r2SCAN+rVV10 run on clean β-Si₃N₄(0001) slab, F atom (bonded to Si; the lower in binding energy of 2 such) of intact adsorbed SiF4, surface coverage 0.67 nm⁻² (remark: the surface is metastable, as it has a lower form; partly dissociated, with a bond stretched by over 18%; at best metastable, as a reacted form is lower) finished: d(F–Si) = 1.56 angstrom, Δz above the uppermost heavy atom of the adsorbate-free surface = 2.6 angstrom
optB88-vdW//rev-vdW-DF2 run on bond-breaking step MoO₂I₂* → MoOI₂* + O* on aluminum-precovered molybdenum (321), 5.4 Al nm⁻², surface cell area 1.11 nm² (remark: the same calculation in rev-vdW-DF2 missed its lab check on clean surfaces' barriers; it may split as it lands) finished: reaction barrier measured from the adsorbed reactant = 0.31 eV
HSE06 run on wurtzite GaN [No. 186], Mn atom occupying a Ga lattice site neighboring a N vacancy defect, charge +2, spin 3/2, about Cs symmetry, nucleus: Mn with 3 N at 1.90 to 1.91 Å, part of the defect and with the most spin (remark: transition-metal guests' couplings missed their lab check; may be spin-contaminated; the orbital term is left out, and may be large) finished: isotropic part of the manganese-55 hyperfine interaction = -15.3 MHz, uniaxial hyperfine parameter b of manganese-55 (defined by A∥ = a + 2b) = -20.1 MHz
HSE06 run on extra carbon atom in an interstitial position near the SiO₂/SiC(11-20) boundary (4H polytype), in a-SiO₂, 2.5 Å from interface 2, bonded to 2 O + 1 Si for q = +2 and 2 O + 1 Si for q = -2 (remark: one site in one model; its rebonding leaves an atom further out short of a bond) finished: total spin moment in charge state -1 = 1 μB, nearest-neighbor distance of the C atom, to O, charge state -1 = 1.195 angstrom, net atomic charge on the C atom from IAO population analysis, charge state -1 = 0.29 e, maximum on-site spin moment from Hirshfeld partitioning, on Si, charge state -1 = 0.48 μB
RPBE run on Au [Fm-3m], Mo on Au's site next to a vacancy of Au, in the lowest form on its migration path (remark: the same calculation in PBEsol missed its lab check) finished: lowest eigenvalue of the elastic dipole tensor (positive for lattice expansion) = -6.7 eV, P_2, elastic dipole tensor eigenvalue with P_1 ≤ P_2 ≤ P_3 (positive for expansion) = -6.3 eV, largest principal value of the elastic dipole tensor (positive for lattice expansion) = -6.3 eV
r2SCAN run on amorphous In-Ga-Zn-O (In:Ga:Zn = 5:1:3), In atom (bonded to 6 O; 3.49 Å from the defect) at an O vacancy (charge 0; the missing O was bonded to 1 In, 1 Ga and 1 Zn; nearest metals Ga at 1.4 Å, Zn at 1.6 Å, In at 2.1 Å, Zn at 3.3 Å and Zn at 3.4 Å) (remark: not checked against measurements; a learned potential made the glass; with the core hole its sign may differ) finished: initial-state ΔBE(In 1s) vs. the In mean in the defect-free film = -0.27 eV, initial-state indium 1s core-electron binding energy minus that of the same atom without the defect = -0.02 eV
r2SCAN run on OsSi [No. 221], free-standing 1.03 nm thick (100) film, 7 atomic planes thick, silicon outermost on each side (remark: magnetic here, unlike the bulk, perhaps spuriously; functionals differ widely on its moments) finished: electronic density of states at the Fermi energy, N(E_F) = 0.333 states/(eV atom)
LAK with a full core hole on r2SCAN geometries run on low-density amorphous InGaZnO₄ (5.24 g/cm³), O atom (neighbours Zn at 1.85 Å (which has 3 O), Ga at 1.88 Å (4 O), Zn at 2.00 Å (4 O), Zn at 2.09 Å (4 O)), defect-free melt-quenched model 5, after rearrangement to a lower-energy configuration, 1 eV broadening, energies calibrated against the measured peak of ZnO (remark: such values missed their lab check; a learned potential made the glass) finished: O K-edge onset energy (σ = 0.25 Mb) = 532.45 eV, centre of gravity of the oxygen K-edge X-ray absorption spectrum over 528–548 eV = 538.95 eV, X-ray absorption peak energy E_p (O K edge, 1st of 2 peaks) = 536.1 eV, energy of the 2nd of 2 peaks in the O K-edge XANES = 547.0 eV
DD-RSH-CAM run on InSb-I, Pt atom occupying an In lattice site (remark: this charge state isn't settled) finished: shortest Pt–Sb bond length, q = +1 = 2.57 angstrom, displacement of Pt from the lattice site in charge state +1 = 0.13 angstrom
r2SCAN run on MgZnO2 (Pmc21) with In on 6.25% of the Mg sites (1.3×10²¹ cm⁻³), ordered alloy, periodic array of neutral dopants, at the undoped r2SCAN lattice, no spin-orbit coupling (remark: not checked against measurements) finished: free-electron count per dopant = 1
rev-vdW-DF2 run on reaction SiH2Cl2* → SiH2Cl* + Cl* on Si-terminated MnP-type RhSi(011) (axes b < a < c) precovered with 8.8 Cl per nm², surface cell area 1.58 nm² finished: Cl-Si bond length in the transition state (breaking bond) = 2.37 angstrom, imaginary frequency of the transition state (magnitude, rigid slab) = 138 cm^-1, q_Bader(ads) at the TS = -0.06 e, ΔE_ZPE‡ for the forward reaction = -0.03 eV
r2SCAN run on additional Cl atom in a-TaC, in one cell, at the highest saddle of the easiest endless path, with nearby atoms Ta 2.36, Ta 2.39, Ta 2.44, C 2.50, C 2.50, Ta 2.86, Ta 2.97 Å away, without zero-point energy (remark: not checked against measurements; a site's energy may be too low, if the glass itself settled; a most stable site has a host atom moved to another place, and a lower one may have been missed; an unconverged hop may be higher; for H in metallic glasses such barriers are mostly above the measured ones; a learned potential made the glass) finished: diffusion energy barrier = 3.91 eV
PBEsol on HSE06 geometries run on α-quartz SiO₂ [No. 154], B atom occupying a Si lattice site neighboring a S atom occupying an O lattice site, charge 0, spin 1/2, about C1 symmetry, nucleus: Si with 3 O at 1.61 Å and 1 S at 2.09 Å, 2.09 Å from the atom with the most spin (remark: the isotropic part lacks core polarization) finished: ²⁹Si isotropic hyperfine coupling constant = 27.0 MHz, b(²⁹Si) (A∥ = a + 2b) = -0.47 MHz
PBEsol (partly with r2SCAN force constants) + T-matrix and Boltzmann transport run on bixbyite In2O3 [Ia-3], Ni on In's site, S6-symmetric In site, charge -1, 2 unpaired electrons, no free-carrier scattering, 1e20 defects/cm³, 300 K, relaxation-time approximation (remark: the same calculation in r2SCAN missed its lab check on dopants that give free carriers; the defect's scattering is probably a little low; leaves out scattering by the defect's spin or reorientation) finished: vibrational frequency below which modes carry 50% of the phonon heat flux = 1.5 THz, mean free path below which phonons carry 50% of the heat = 130 nm
rev-vdW-DF2//r2SCAN+rVV10 run on hydroxylated monoclinic ZrO2(001), with 7.5 bridging OH per nm², after replacing 3.7 OH per nm² by Br, 1.07 nm² cell finished: change in vacuum level on surface modification, aligned to the potential in the slab interior = 0.84 eV
PBEsol on HSE06 geometries run on ordered Hf₀.₅Zr₀.₅O₂ [No. 7], Al atom occupying a Zr lattice site neighboring a N atom occupying an O lattice site, polar orthorhombic phase, Hf and Zr in alternate (001) planes, charge -1, spin 1/2, on the O site with 1 Hf and 2 Zr at a mean 2.11 Å, about C1 symmetry, nucleus: O with 2 Hf at 2.05 to 2.12 Å and 1 Zr at 2.16 Å, 2.88 Å from the atom with the most spin finished: a_iso(¹⁷O) = -6.90 MHz, electron–nuclear dipolar coupling constant T for ¹⁷O (A∥ = A_iso + 2T) = -3.87 MHz, eQV_zz/h at the ¹⁷O nucleus = 1.62 MHz, N↑ − N↓ in the atom's Voronoi cell = 0.023 electrons
transition-state theory with Eckart tunneling on PBE0-D3(BJ)//ωB97X-D3(BJ) run on gas-phase exchange reaction of (TMEDA)CoCl₂ with SiH₂Cl₂ yielding (TMEDA)CoHCl and SiHCl₃, tmeda: tetramethylethylenediamine (remark: not checked against measurements) finished: log₁₀ of the second-order rate constant (cm³ molecule⁻¹ s⁻¹) in the infinite-pressure limit at 100 °C = -24.9, log₁₀ of the second-order rate constant (cm³ molecule⁻¹ s⁻¹) in the infinite-pressure limit at 200 °C = -23.1, log₁₀ of the second-order rate constant (cm³ molecule⁻¹ s⁻¹) in the infinite-pressure limit at 300 °C = -21.9, log₁₀ of the second-order rate constant (cm³ molecule⁻¹ s⁻¹) in the infinite-pressure limit at 400 °C = -21.0
HSE06 on r2SCAN geometries run on amorphous Ga-Zn oxide (Ga:Zn = 2:1), O atom (neighbours Ga at 1.84 Å (which has 3 O), Zn at 1.88 Å (3 O), Zn at 1.97 Å (4 O); 2.92 Å from the defect) at an O vacancy holding one H (charge 0; as H on metal; the missing O was bonded to 3 Ga; nearest metals Ga at 2.2 Å, Ga at 2.3 Å, Ga at 2.4 Å, Ga at 2.7 Å and Zn at 3.0 Å) (remark: a learned potential made the glass; this form is never the stable one in HSE06) finished: N_s↑ − N_s↓ in the atom's PAW sphere = 0.007 electrons, p-electron spin moment of the atom within its PAW sphere = 0.078 electrons
r2SCAN run on amorphous indium zinc oxide with an atomic In:Zn ratio of 1:3, H atom (neighbours Zn at 1.55 Å (which has 3 O), Zn at 1.83 Å (4 O), Zn at 2.13 Å (4 O); nearest O at 2.14 and 2.52 Å) at interstitial H (charge -1; as H on metal; nearest metals Zn at 1.5 Å, Zn at 1.8 Å, Zn at 2.1 Å, Zn at 2.7 Å and Zn at 3.1 Å) (remark: such values missed their lab check, which had only other elements; a learned potential made the glass; usually not the lowest form at this charge) finished: ²H quadrupole coupling constant C_Q = 0.073 MHz, quadrupole asymmetry parameter η = 0.43
r2SCAN+rVV10 run on ZrCp(NMe2)3 adsorbed on Ge(100)-(2×1), with one OH and one H on each dimer, and every OH on the same side of the row, coverage 0.78 per nm², intact (remark: at best metastable, as a reacted form is lower in r2SCAN+rVV10) finished: d_min(Zr_ads-O_surf) = 2.17 angstrom, d_min(N_ads-Ge_surf) = 2.00 angstrom, largest Δr(Zr–N) upon adsorption = 0.335 angstrom, largest Δr(C–N) upon adsorption = 0.025 angstrom, largest Δr(C–H) upon adsorption = -0.011 angstrom
RPBE on r2SCAN+rVV10 geometries run on single Cd atom on freestanding 1H-MoSe₂ monolayer with one Se vacancy in the top Se layer (remark: the same calculation in r2SCAN+rVV10 missed its lab check) finished: E_sheet + E_free atom − E_sheet+atom at the most stable site = -0.28 eV, transition-state energy for penetration relative to the free atom = 5.08 eV, ΔE at the most stable site, relative to an adatom on the defect-free sheet = 0.12 eV, energy at the top of the pass-through path measured from the adatom state on the pristine monolayer = 4.92 eV
B2GP-PLYP-D3(BJ)//ωB97X-D3(BJ) run on gas-phase ion-pair formation e⁻ + Co(acac)(C2H4) → Co(acac)⁻ + C2H4⁺ + e⁻, acac: acetylacetonato (remark: not checked against measurements; spin-contaminated) finished: thermodynamic threshold (T = 0 K) = 11.44 eV
HISS run on w-AlN, Ga atom occupying an Al lattice site neighboring an Al vacancy defect, total spin moment of 1 μB in the -2 charge state and 0 μB in the -3 charge state, with a metastable structure in the -2 charge state (remark: such values missed their lab check) finished: vertical emission energy for radiative capture of an electron by the defect in charge state -2 = 2.36 eV, vertical optical ionization energy, electron to the conduction band, initial charge state -3 = 4.12 eV, photon energy of vertical emission on hole capture at charge -3, if radiative = 2.50 eV, vertical hole photoionization energy of the defect in charge state -2 = 4.25 eV
HSE06+D3(BJ) run on an O dangling bond (backed by two Hf) with added H near the interface of amorphous HfO2 on monolayer MoS2, 1.4 Å into the amorphous HfO2 from interface 2 (remark: one site in one model; a lower structure may be missing; not checked against measurements) finished: passivation energy relative to molecular H₂, E_F at mid-gap of single-layer MoS₂, negative when exothermic = -2.42 eV